Simulation summary

an isolated neutral Al–As atom pair (lowest electronic state found, unrestricted calculation) was studied in scalar-relativistic r²SCAN, where its net number of unpaired spins (1.1 Å apart) equals 0.00, its net number of unpaired spins (1.2 Å apart) equals 0.00, its net number of unpaired spins (1.3 Å apart) equals 0.00, its net number of unpaired spins (1.4 Å apart) equals 0.00, its net number of unpaired spins (1.5 Å apart) equals 0.00 and its net number of unpaired spins (1.6 Å apart) equals 0.00.

gaseous W(C2H5)Cl4 was studied in ωB97X-D3(BJ), where its dipole moment equals 2.34 D.

Within transition-state theory on r²SCAN+rVV10, the reaction AsH3 → AsH2* + H* (opening one of the surface's Si-Si bonds) on Si(100)-(2×1) with two H per dimer, one on each dimer atom (1.18 nm² supercell, gas pressure 10 Pa) (remark: this method missed its lab check on sticking probabilities) is found to have a Arrhenius activation energy of the reaction from the adsorbed state (250 °C) of 1.75 eV, a log10 of the prefactor of the reaction from the adsorbed state in s⁻¹ (250 °C) of 11.7, a log10 of the rate constant of the reaction from the adsorbed state in s⁻¹ (250 °C) of -5.2, a log10 of the reverse rate constant in s⁻¹ (250 °C) of -6.8 and a log10 of the reaction probability per collision (250 °C) of -18.8.

Within r²SCAN, an In atom (bonded to 6 O; 2.61 Å from the defect) at interstitial H (charge +1; as a hydroxyl; nearest metals Zn at 2.3 Å, In at 2.5 Å, In at 2.6 Å, Ga at 2.8 Å and Zn at 3.0 Å) in amorphous InGaZnO4 (remark: not checked against measurements; a learned potential made the glass; without the cell's charged background, about 0.2 eV higher per unit of positive charge; with the core hole its sign may differ) is found to have an initial-state In 1s binding-energy shift (relative to its element's mean in the defect-free film) of -0.48 eV and an initial-state In 1s binding-energy shift (relative to the same atom without the defect) of 0.11 eV.